Calculated properties

HSE06 gives Bi7CuIn4Ta3ReO28 [P1] a ΔEf of -1.7 eV atom⁻¹.
r²SCAN+U+rVV10 gives Cu4GeO6 [C2] an average volume per atom of 12 Å^3/atom.